DFT results

gaseous Cr(CO)5 (name: pentacarbonylchromium) was studied in ωB97M-V//ωB97X-D3(BJ) (remark: a ground state's spin is unsure), where its change in the cation's energy on relaxing from the neutral's geometry equals -0.43 eV.
Within r2SCAN meta-GGA, tungsten replacing silicon in 4H-SiC in P63mc (in its lowest form at each charge) (remark: not checked against measurements) is found to have a relaxation volume (charge +1, Fermi level at the valence band top) of 6.6 Å³, a relaxation volume (charge +1, Fermi level at the conduction band bottom) of 6.9 Å³, a slope of the formation energy with tensile biaxial strain in the (001) plane (charge +1, Fermi level at the valence band top) of -243 meV/%, a slope of the formation energy with tensile strain under uniaxial stress along [100] (charge +1, Fermi level at the valence band top, minimum over orientations) of -106 meV/% and a slope of the formation energy with tensile strain under uniaxial stress along [100] (charge +1, Fermi level at the valence band top, maximum over orientations) of -81 meV/%.
gaseous Pb(OH)2⁻ (doublet, anion of: dihydroxolead) was studied in ωB97X-D3(BJ), where its Pb-O distance (center to ligand) equals 2.192 Å and its O-Pb-O angle equals 92 degrees.
Within PBEsol ΔSCF on r²SCAN+rVV10 geometries, a C atom (bonded to O and Co, and to 3 Mo of the surface; one of 2 alike) of intact adsorbed CoCp(CO)2 on pristine molybdenum (110) substrate (coverage 0.89 per nm²) (remark: its lab check passed, but had no case like this) is found to have a core-level C 1s binding energy (from the Fermi level, calibrated to one measured line) of 284.91 eV.
Within rev-vdW-DF2//r²SCAN+rVV10, 3-hexyne adsorbed on Si(100)-(2×1), with one Cl on each dimer atom (coverage 0.85 per nm², reacted: C6H10Cl (with Cl from the surface, on Si)) (remark: not checked against measurements; other products may be lower) is found to have a reactive adsorption energy from the gas (negative if exothermic) of -0.46 eV.
the aqueous cleavage of the Si-O bond of Si(OSi(OH)3)2F-OSi(OH)3 (a cluster model of SiO2) by HF with H3O⁺ (3 further explicit waters, etchant at 1 mol/L, its parts already together, associative path) was studied in PBE0-D3(BJ)/SMD//B3LYP-D4 (remark: this method missed its lab check), where its Gibbs energy of the reactant complex relative to the separated reactants (25 °C) equals 13.5 kJ/mol, its Gibbs energy of the first transition state relative to the separated reactants (Si-F forms and H transfer, 25 °C) equals 67.8 kJ/mol, its Gibbs energy of the intermediate relative to the separated reactants (adduct, 25 °C) equals 57.8 kJ/mol and its Gibbs energy of the product complex relative to the separated reactants (25 °C) equals 22.3 kJ/mol.
copper interstitial in amorphous Cu50Ta50 (relaxed from the largest voids, mean over sites) was studied in r2SCAN meta-GGA (remark: a learned potential made the glass), where its Bader charge of Cu (at rest) equals -0.44 e, its Bader volume of Cu (at rest) equals 12.9 Å³, its magnetic moment of Cu (at rest) equals 0.0 μB and its distance from Cu to its nearest atom (at rest) equals 2.29 Å.
monoclinic HfO2, space group P21/c, doped with magnesium (6.25% of cation sites) and containing 3.12% compensating oxygen vacancies (clamped to the polar phase's (111) plane at +2% biaxial strain, in its own lowest orientation, one quasi-random Hf30Mg2O62 cell) was studied in r²SCAN+rVV10, where its effective coordination number of Mg equals 5.7, its mean bond length of Mg equals 2.104 Å, its effective coordination number of Hf equals 6.6, its mean bond length of Hf equals 2.118 Å, its effective coordination number of O equals 3.4 and its mean bond length of O equals 2.117 Å.
Within ωB97X-D3(BJ), gaseous In(SiH3)F2 is found to have a dipole moment of 4.82 D.
Within r²SCAN+rVV10, C_S defect in a free-standing 2H-MoS2 monolayer (remark: not checked against measurements) is found to have a formation energy when neutral (from graphite and α-S) of 3.88 eV.
An O atom (bonded to 2 Si at 1.63 to 1.64 Å with an angle of 125°; 2.8 Å from the defect's centre; 0.6 Å into the amorphous SiO2 from the interface) at a C dangling bond (backed by three Si) with added F (charge 0; 0.2 Å into the 4H-SiC from the interface) in a stack of SiO2/4H-SiC(11-20) interface was studied in PBEsol ΔSCF on HSE06 geometries (remark: atoms' shifts narrowly missed their lab check; one small model of the interface), where its core-level O 1s binding-energy shift (relative to the same atom without the defect) equals -0.18 eV, its initial-state part of the O 1s shift (relative to the same atom without the defect) equals -0.22 eV and its final-state (screening) part of the O 1s shift (relative to the same atom without the defect) equals 0.04 eV.
Within LAK on r²SCAN geometries, an O atom (bonded to 1 In, 1 Ga and 1 Zn; 2.59 Å from the defect) at interstitial H (charge -1; as H on metal; nearest metals In at 1.7 Å, In at 2.1 Å, Zn at 2.5 Å, In at 3.2 Å and In at 3.4 Å) in a-InGaZnO (In:Ga:Zn = 2:1:1) (remark: such values missed their lab check; a learned potential made the glass; usually not the lowest form at this charge; includes a lasting rearrangement of the glass) is found to have a quadrupole coupling C_Q of ¹⁷O of 3.15 MHz.
CCCC* dissociation into CCC* and C* on the Al-terminated Al3Ti(110) surface was studied in RPBE//rev-vdW-DF2 (remark: not checked against measurements), where its reaction energy (each species adsorbed separately) equals -0.81 eV.
Within PBE0-D3(BJ)//ωB97X-D3(BJ), the gas-phase dissociative ionization e⁻ + NEtMe → CH3CH2NCH2 + H⁺ + 2 e⁻ (parent molecule: ethylmethylaminyl radical) (remark: not checked against measurements) is found to have a thermochemical threshold energy at 0 K of 15.22 eV.
the reaction SiClOCH(CH2N(CH3)2)(CH3)* → SiOCH(CH2N(CH3)2)(CH3)* + Cl* on Ni/Si-terminated NiSi(010) (axes b < a < c) was studied in harmonic transition-state theory on optB88-vdW//rev-vdW-DF2 (remark: the same calculation in rev-vdW-DF2 missed its lab check on barriers; the surface itself rearranges), where its log10 of the forward rate constant in s⁻¹ (200 °C) equals 8.4, its log10 of the forward rate constant in s⁻¹ (300 °C) equals 9.1, its log10 of the forward rate constant in s⁻¹ (400 °C) equals 9.6 and its log10 of the backward rate constant in s⁻¹ (300 °C, per site at unit coverages) equals 7.9.
the gas-phase reaction NiCl2(NCMe) → NiCl2 + MeCN (NCMe: acetonitrile) was studied in a collision-limit estimate on ωB97M(2)//PBE0-D3(BJ) (remark: not checked against measurements), where its log10 of an upper bound on the high-pressure rate constant in s⁻¹ (200 °C) equals 5.4, its log10 of an upper bound on the high-pressure rate constant in s⁻¹ (300 °C) equals 7.1 and its log10 of an upper bound on the high-pressure rate constant in s⁻¹ (400 °C) equals 8.3.